Computed values

We ran r2SCAN on brownmillerite In2Sr2O5 (Ima2, orthorhombic) ((100) plane strained biaxially by +1.2%) and found that its first-shell In bond distance (max.) is 2.247 Å and its strain along the (100) plane normal is -1.211 %.
We ran PET-OMAD-S (machine-learned potential) on Al4InP3Sb2 (R3m, rhombohedral) and found that its Voigt–Reuss–Hill shear modulus is 28.96 GPa, its polycrystalline Young's modulus (Hill) is 75.46 GPa, its elastic stiffness constant C11 is 105.5 GPa, its elastic stiffness constant C12 is 44.37 GPa, its elastic stiffness constant C13 is 38.30 GPa and its elastic stiffness constant C33 is 121.9 GPa.
When OsNb11 (Immm, orthorhombic) is calculated with r²SCAN+SOC, the near-Fermi-level density of states (DOS, window half-width ≈ 0.4 eV) is 1.080 states/eV per atom.
When BAl4PSb4 (R3m, rhombohedral) is calculated with r²SCAN+SOC, the formation energy per atom is -0.10 eV/atom.
When Zn4SeS3Br4 (P1, triclinic) is calculated with r²SCAN+D3(BJ), the static relative permittivity is 7.7.
When CuNiAg2 (P4/mmm, tetragonal) is calculated with HSEsol, the near-Fermi-level density of states (DOS, window half-width ≈ 0.2 eV) is 0.344 states/eV per atom and the Fermi velocity averaged over the Fermi surface is 8.084 10⁵ m/s.
When ZrSn2S3Te3 (P3m1, trigonal) is calculated with rVV10 (remark: without LO-TO splitting), the highest Γ-point phonon frequency is 289 cm⁻¹.
We ran r2SCAN on AuFe4Zr (F-43m, cubic) ((001) plane strained biaxially by -1%) and found that its magnetic moment is 1.53 μB per atom.
When LiCaIrH6 (F-43m) is calculated with PBEsol, the formation energy per atom is -0.61 eV/atom.
We ran AM05 on InRuBa2O6 (Fm-3m, cubic) (remark: not the ground state) and found that its maximum site-projected spin moment is 1.821 Bohr magnetons.
We ran PET-MAD-S 1.6 (machine-learned potential) on GaZnTiZr (I-4m2, tetragonal) (remark: without LO-TO splitting) and found that its highest Γ-point phonon frequency is 266 cm⁻¹.
When HgPb3Se3Te (R3m) is calculated with MACE-MPA-0 (machine-learned potential), the softest optical mode frequency at q = 0 (negative if unstable) is 27.43 cm⁻¹.
When TlGeP (P3m1) is calculated with optPBE-vdW, the calculated Eg is 0.00 eV.
We ran r2SCAN on RhCo (Amm2, orthorhombic) (lattice fixed to that of FeCo) (remark: doubtful: it relaxed to a cell whose proportions differ from the given one's by over 8%) and found that its near-Fermi-level density of states (DOS, window half-width ≈ 0.2 eV) is 0.956 states/eV per atom, its electron spin polarization in an energy window around EF is -19.51 % and its maximum site-projected spin moment is 2.098 Bohr magnetons.
When LiCsTeO4 (F-43m, cubic) is calculated with AM05 (remark: doubtful), the harmonic mean of the directional hole effective masses is 2.574 m_0.
We ran HSE06 on 2H-CuAlO2 (P63/mmc) and found that its calculated Eg is 3.51 eV.
When AlTi2SiGe (Imm2, orthorhombic) is calculated with PET-OMat-S (machine-learned potential), the softest optical mode frequency at q = 0 (negative if unstable) is 75.42 cm⁻¹.
We ran HSE06 on CoAl (P6/mmm) (remark: without LO-TO splitting) and found that its highest Γ-point phonon frequency is 396 cm⁻¹.
We ran PET-OMat-S (machine-learned potential) on AgScSe2 (P2/m, monoclinic) and found that its volume is 24.3 Å3/atom.
We ran PBEsol on InAl2BP4 (R3m) (at 8 GPa) and found that its relative volume variation is -7.674 %.
When Li2ZrY (Fm-3m, cubic) is calculated with PBEsol+SOC, the near-Fermi-level density of states (DOS, window half-width ≈ 0.2 eV) is 1.395 states/eV per atom.
We ran PBEsol on Al5C3N (P63mc, hexagonal) (uniaxial strain ∥ [11-20]: +1%) and found that its ΔE vs. the undeformed cell is 0.988 meV atom⁻¹ and its axial stress under uniaxial loading (tensile positive) is 2.781 GPa.
We ran SevenNet-l3i5 (machine-learned potential) on In5As3O3 (Pmm2, orthorhombic) and found that its volume is 26.6 Å3/atom.
When CdHgBe2Te4 (P3m1) is calculated with r2SCAN, the calculated Eg is 0.94 eV.